Simulation summary

r²SCAN and r²SCAN+rVV10 predicts that AuTeI (P2<sub>1</sub>/c) has a highest longitudinal-optic (LO) polar mode frequency of 184 cm⁻¹. r²SCAN and HSE06 gives Sr2TmRuO6 (P21/c) a highest longitudinal-optic (LO) polar mode frequency of 740 cm⁻¹. r2SCAN predicts that Sr<sub>2</sub>ZnO<sub>3</sub> (Pnma) has a highest longitudinal-optic (LO) polar mode frequency of 550 cm⁻¹. r2SCAN gives AlAsO<sub>4</sub> (P3<sub>1</sub>21) a highest longitudinal-optic (LO) polar mode frequency of 1043 cm⁻¹. r2SCAN gives ZnC4O4·2H2O (C2/c) a highest longitudinal-optic (LO) polar mode frequency of 3564 cm⁻¹. r2SCAN predicts that cubic ScF<sub>3</sub> has a highest longitudinal-optic (LO) polar mode frequency of 672 cm⁻¹. r2SCAN gives SrIn<sub>2</sub>SnO<sub>6</sub> (R-3) a highest longitudinal-optic (LO) polar mode frequency of 595 cm⁻¹. r²SCAN+U and HSE06 gives CaFe<sub>3</sub>(CO<sub>3</sub>)<sub>4</sub> (R3) a highest longitudinal-optic (LO) polar mode frequency of 1597 cm⁻¹. r2SCAN predicts that Cs3Ga2F9 (P63/mmc) has a highest longitudinal-optic (LO) polar mode frequency of 573 cm⁻¹. r2SCAN predicts that SrCa5O6 (C2/m) has a highest longitudinal-optic (LO) polar mode frequency of 552 cm⁻¹. r2SCAN gives Zn(OH)<sub>2</sub> (P2<sub>1</sub>2<sub>1</sub>2<sub>1</sub>) a highest longitudinal-optic (LO) polar mode frequency of 3417 cm⁻¹. r2SCAN predicts that NaTlO<sub>2</sub> (R-3m) has a highest longitudinal-optic (LO) polar mode frequency of 468 cm⁻¹. r2SCAN predicts that Rh2(SeO3)3 (P63/m) has a highest longitudinal-optic (LO) polar mode frequency of 879 cm⁻¹. r2SCAN predicts that Ca<sub>4</sub>Ta<sub>2</sub>O<sub>9</sub> (P-3c1) has a highest longitudinal-optic (LO) polar mode frequency of 764 cm⁻¹. r²SCAN and r²SCAN+rVV10 gives claudetite (As2O3) (P21/c) a highest longitudinal-optic (LO) polar mode frequency of 857 cm⁻¹. r2SCAN predicts that BaPdO<sub>3</sub> (P6<sub>3</sub>mc) has a highest longitudinal-optic (LO) polar mode frequency of 618 cm⁻¹.